crystal & symmetry & case & functional & remark & result & lab value \\
\hline
MnRhAuSn & F-43m & pressure: 15 GPa & CHGNet 0.3.0 (machine-learned potential) & - & V/N 16 Å3/atom & - \\
SnSiCO$_{6}$ & P2 & - & DFT (PBE) & - & ΔH$_{f}$ -1.6 eV per atom & - \\
Zr$_{2}$Pt$_{3}$Se$_{10}$ & P-3m1 & - & GFN1-xTB (tight binding) & doubtful: it relaxed to a cell whose proportions differ from the given one's by over 8% & V/N 21 Å3/atom & - \\
MgIrAs$_{2}$ & R3m & - & PET-OMAD-S (machine-learned potential) & - & minimum optical phonon frequency ω$_{min}$ at the Γ point (imaginary modes negative) 41.10 1/cm & - \\
W$_{2}$Ti$_{2}$Si$_{3}$Ge & Pm & - & DFT (PBEsol) & - & theoretical energy gap 0.0 eV & - \\
Mo$_{6}$SbS$_{8}$ & R-3 & biaxial ε$_{∥}$ = +4.5%, (0001) plane & DFT (PBEsol) & - & theoretical energy gap 0.0 eV & - \\
Nb$_{2}$ZrMoO$_{8}$ & Pmm2 & - & DFT (PBE) & doubtful: it includes the strain energy of another functional's geometry & ΔH$_{f}$ -2.4 eV per atom & - \\
ordered Ge$_{0.75}$Sn$_{0.25}$ & P-6m2 & - & MACE-MPA-0 (machine-learned potential) & - & V/N 26 Å3/atom & - \\
MgMnTe$_{2}$ & P-4m2 & under uniaxial strain of +1.2% in the [001] direction & DFT (r2SCAN) & - & net magnetization 0.0 μB per atom & - \\
SnSiGe$_{2}$O$_{8}$ & C2/m & 33% unlike-species pairs, C2/m ordering & RPBE & doubtful: it includes the strain energy of another functional's geometry & relative energy E$_{rel}$ (reference: P-1 ordering) 24.85 meV per atom & - \\
LiIr6P4 & P-6m2 & - & DFT (r2SCAN) & - & ΔH$_{f}$ -0.5 eV per atom & - \\
TiSn$_{3}$S$_{7}$Se & P3m1 & - & PBE+D3(BJ) & - & ΔH$_{f}$ -0.7 eV per atom & - \\
Al2NP & R3m & Pm order with 50% unlike pairs & DFT (PBEsol) & - & density of electronic states g(E) within roughly 0.4 eV on either side of the Fermi level 0.094 states/eV per atom; relative energy E$_{rel}$ (reference: R3m ordering) 0.000 meV per atom & - \\
SnPb2S3 & Immm & - & DFT (PBE) & doubtful: so small a gap may close between the k-points & theoretical energy gap 0.1 eV & - \\
GeSb$_{2}$S$_{4}$ & - & 2D sheet, -1% in-plane biaxial strain & rev-vdW-DF2 & doubtful & conduction band minimum below the vacuum level 5.9 eV & - \\
SnGeSb4Se8 & Cm & +3% biaxial strain in the (010) plane & PET-OMat-S (machine-learned potential) & - & V/N 31 Å3/atom & - \\
hcp Au & - & biaxial ε$_{∥}$ = -1.6%, (11-20) plane & DFT (PBE) & - & theoretical energy gap 0.0 eV & unstrained Au (Fm-3m): band gap 0 eV (a metal, no gap) \\
Sr$_{2}$HfMnO$_{6}$ & P4/mmm & biaxial ε$_{∥}$ = +1.2%, (001) plane & RPBE & not the ground state & net magnetization 0.3 μB per atom & - \\
Sn$_{7}$C & P3m1 & - & PET-MAD-S 1.6 (machine-learned potential) & - & V/N 30 Å3/atom & - \\
ordered Hf$_{0.5}$Ti$_{0.5}$Si & Pmmm & - & DFT (r2SCAN) & - & theoretical energy gap 0.0 eV & - \\
wurtzite CdS & - & biaxial ε$_{∥}$ = -1.5%, (0001) plane & DFT (PBE) & doubtful & ε(0) 10 & unstrained CdS (P63mc): static permittivity 9.02 (300 K, for shear acoustic mode) \\
Sc2YAlN4 & P4/mmm & - & PET-OMat-S+D3(BJ) (machine-learned potential) & - & V/N 12 Å3/atom & - \\
W$_{2}$Mo$_{2}$S$_{3}$Se$_{5}$ & P3m1 & - & rSCAN & - & theoretical energy gap 0.7 eV & - \\
TlSbTe2 & P4/mmm & - & DFT (PBE) & - & density of electronic states g(E) within roughly 0.2 eV on either side of the Fermi level 0.572 states/eV per atom; ⟨v$_{F}$⟩ 7.586 10⁵ m/s & - \\